Calculated properties

orthorhombic (Pca2_1) Hf0.5Zr0.5O2(001) ferroelectric capacitor with Rh(110) electrodes at zero bias, 8 cation planes thick, ordered alloy, fcc Rh strained to fit the film, abrupt single-domain model, polarization counted from cubic fluorite, polarized from bottom to top, with one O vacancy in the outermost layer at the top interface, one per 79 Å², neutral cell / PBEsol on r2SCAN+rVV10 geometries (remark: not checked against measurements) / uncorrected E_form per vacancy with μ set by O2 at 0 K 3.69 eV
short-circuited TiN(111)/Hf0.5Zr0.5O2(001)/TiN(111) capacitor with a polar Pca2_1 film and Ti-terminated electrodes, 8 cation planes thick, ordered alloy, rock-salt TiN strained to fit the film, abrupt single-domain model, polarization counted from cubic fluorite, polarized from bottom to top, with one O vacancy between cation planes 3 and 4 from the bottom, on a site that is threefold in the bulk, one per 79 Å², neutral cell / spin-polarized r2SCAN+rVV10 on geometries relaxed without spin (remark: not checked against measurements; the film became distorted at an interface) / uncorrected E_form per vacancy with μ set by O2 at 0 K 6.77 eV
orthorhombic (Pca2_1) Hf0.5Zr0.5O2(001) ferroelectric capacitor with Ir(110) electrodes at zero bias, 8 cation planes thick, ordered alloy, fcc Ir strained to fit the film, abrupt single-domain model, polarization counted from cubic fluorite, polarized from bottom to top, with one O vacancy in the outermost layer at the top interface, one per 79 Å², neutral cell / RPBE on r2SCAN+rVV10 geometries (remark: not checked against measurements; includes a change in the film far from the defect) / uncorrected E_form per vacancy with μ set by O2 at 0 K 2.91 eV
Pca2_1 Hf0.5Zr0.5O2(001) ferroelectric capacitor with IrAl(110) top and bottom electrodes in short circuit, 8 cation planes thick, ordered alloy, CsCl-type IrAl strained to fit the film, abrupt single-domain model, polarization counted from cubic fluorite, polarized from bottom to top, with one O vacancy in the outermost layer at the bottom interface, one per 79 Å², neutral cell / RPBE on r2SCAN+rVV10 geometries (remark: not checked against measurements) / uncorrected E_form per vacancy with μ set by O2 at 0 K 2.64 eV
orthorhombic (Pca2_1) Hf0.5Zr0.5O2(001) ferroelectric capacitor with Mo(110) electrodes at zero bias, 8 cation planes thick, ordered alloy, bcc Mo strained to fit the film, abrupt single-domain model, polarization counted from cubic fluorite, polarized from bottom to top, with one O vacancy in the outermost layer at the top interface, one per 79 Å², neutral cell / PBEsol on r2SCAN+rVV10 geometries (remark: not checked against measurements) / uncorrected E_form per vacancy with μ set by O2 at 0 K 4.02 eV
orthorhombic (Pca2_1) HfO2(111) ferroelectric capacitor with Ru(0001) electrodes at zero bias, 6 cation planes thick, hcp Ru strained to fit the film, abrupt single-domain model, polarization counted from cubic fluorite, polarized from bottom to top, with one O vacancy in the outermost layer at the top interface, one per 45 Å², neutral cell / PBEsol on r2SCAN+rVV10 geometries (remark: not checked against measurements) / uncorrected E_form per vacancy with μ set by O2 at 0 K 3.83 eV
short-circuited NiSi2(111)/Al0.67Sc0.33N(0001)/NiSi2(111) capacitor with a wurtzite film and Si-terminated electrodes, 8 cation planes thick, ordered alloy with zigzag chains of the rarer cation, fluorite-type NiSi2 strained to fit the film, abrupt single-domain model, polarized from bottom to top, with one N vacancy in the outermost layer at the bottom interface, one per 83 Å², neutral cell / PBEsol on r2SCAN+rVV10 geometries (remark: not checked against measurements) / uncorrected E_form per vacancy with μ set by N2 at 0 K 2.45 eV
a shorted capacitor of polar (Pca21) Hf0.5Zr0.5O2 (001) between Co-ended CoSi2(001) electrodes, 8 cation planes thick, ordered alloy, fluorite-type CoSi2 strained to fit the film, abrupt single-domain model, polarization counted from cubic fluorite, polarized from bottom to top, with one O vacancy in the outermost layer at the bottom interface, one per 53 Å², neutral cell / PBEsol with a finer k-mesh on r2SCAN+rVV10 geometries (remark: not checked against measurements; the electrode is strained by up to 5.1%) / uncorrected E_form per vacancy with μ set by O2 at 0 K 4.01 eV
orthorhombic (Pca2_1) Hf0.5Zr0.5O2(111) ferroelectric capacitor with Ru(0001) electrodes at zero bias, 6 cation planes thick, ordered alloy, hcp Ru strained to fit the film, abrupt single-domain model, polarization counted from cubic fluorite, polarized from bottom to top, with one O vacancy just under cation plane 2 from the bottom (by its place in the cubic fluorite), on a site that is fourfold in the bulk, one per 45 Å², neutral cell / RPBE on r2SCAN+rVV10 geometries (remark: not checked against measurements) / uncorrected E_form per vacancy with μ set by O2 at 0 K 5.09 eV
short-circuited TaN(111)/Hf0.5Zr0.5O2(001)/TaN(111) capacitor with a polar Pca2_1 film and Ta-terminated electrodes, 8 cation planes thick, ordered alloy, rock-salt TaN strained to fit the film, abrupt single-domain model, polarization counted from cubic fluorite, polarized from bottom to top, with one O vacancy in the outermost layer at the top interface, one per 79 Å², neutral cell / RPBE on r2SCAN+rVV10 geometries (remark: not checked against measurements; an electrode reconstructed) / uncorrected E_form per vacancy with μ set by O2 at 0 K 3.77 eV
short-circuited IrO2(100)/Hf0.5Zr0.5O2(001)/IrO2(100) capacitor with a polar Pca2_1 film and O-terminated electrodes, 8 cation planes thick, ordered alloy, rutile IrO2 strained to fit the film, abrupt single-domain model, polarization counted from cubic fluorite, polarized from bottom to top, with one O vacancy in the outermost layer at the bottom interface, one per 79 Å², neutral cell / RPBE on r2SCAN+rVV10 geometries (remark: not checked against measurements; includes a change in the film far from the defect; the film became distorted at an interface) / uncorrected E_form per vacancy with μ set by O2 at 0 K 1.80 eV
a shorted capacitor of polar (Pca21) Hf0.5Zr0.5O2 (001) between RuAl(110) electrodes, 8 cation planes thick, ordered alloy, CsCl-type RuAl strained to fit the film, abrupt single-domain model, polarization counted from cubic fluorite, polarized from bottom to top, with one O vacancy in the outermost layer at the top interface, one per 79 Å², neutral cell / PBEsol with a finer k-mesh on r2SCAN+rVV10 geometries (remark: not checked against measurements) / uncorrected E_form per vacancy with μ set by O2 at 0 K 3.62 eV
a shorted capacitor of polar (Pca21) Hf0.5Zr0.5O2 (001) between RhAl(110) electrodes, 8 cation planes thick, ordered alloy, CsCl-type RhAl strained to fit the film, abrupt single-domain model, polarization counted from cubic fluorite, polarized from bottom to top, with one O vacancy in the outermost layer at the bottom interface, one per 79 Å², neutral cell / PBEsol with a finer k-mesh on r2SCAN+rVV10 geometries (remark: not checked against measurements) / uncorrected E_form per vacancy with μ set by O2 at 0 K 3.20 eV
short-circuited RuO2(100)/Hf0.5Zr0.5O2(001)/RuO2(100) capacitor with a polar Pca2_1 film and O-terminated electrodes, 8 cation planes thick, ordered alloy, rutile RuO2 strained to fit the film, abrupt single-domain model, polarization counted from cubic fluorite, polarized from bottom to top, with one O vacancy in the outermost layer at the bottom interface, one per 79 Å², neutral cell / spin-polarized r2SCAN+rVV10 on geometries relaxed without spin (remark: not checked against measurements; an energy is sensitive to spin; the film became distorted at an interface) / uncorrected E_form per vacancy with μ set by O2 at 0 K 2.11 eV
ferroelectric orthorhombic (Pca2_1) Hf0.5Zr0.5O2(111) sandwiched between short-circuited Pt(111) electrodes, 6 cation planes thick, ordered alloy, fcc Pt strained to fit the film, abrupt single-domain model, polarization counted from cubic fluorite, polarized from bottom to top, with one O vacancy in the outermost layer at the bottom interface, one per 45 Å², neutral cell / PBEsol on r2SCAN+rVV10 geometries (remark: not checked against measurements; an electrode reconstructed) / uncorrected E_form per vacancy with μ set by O2 at 0 K 2.33 eV
orthorhombic (Pca2_1) ZrO2(111) ferroelectric capacitor with Ru(0001) electrodes at zero bias, 6 cation planes thick, hcp Ru strained to fit the film, abrupt single-domain model, polarization counted from cubic fluorite, polarized from bottom to top, with one O vacancy in the outermost layer at the bottom interface, one per 46 Å², neutral cell / RPBE on r2SCAN+rVV10 geometries (remark: not checked against measurements) / uncorrected E_form per vacancy with μ set by O2 at 0 K 3.09 eV